In the lab, ZnO (P63mc) shows a refractive index of 2.029 (wurtzite, one of two listed values). According to Independent particles on r²SCAN's bands, ZnO (gap: name QSGW with the vertex gap 4.046 direct_gap 4.046, wavelength: 222) has a photon energy at which the absorption coefficient reaches 1 μm⁻¹ of 4.05 eV and an independent-particle refractive index in the long-wavelength limit of 1.83. Measurements on GaAs0.75P0.25 (alloy, F-43m) find a refractive index of 3.24 (polycrystal, at 2070 nm, 300 K, Se- or Te-doped, n~1e18 cm-3). At the Independent particles on r²SCAN's bands level, Ga$_4$As$_3$P (space group P$\bar{4}$3m, No. 215) (gap: name G₀W₀ from r²SCAN gap 1.805 direct_gap 1.805, wavelength: 589) shows a photon energy at which the absorption coefficient reaches 1 μm⁻¹ of 1.85 eV and an independent-particle refractive index in the long-wavelength limit of 3.14.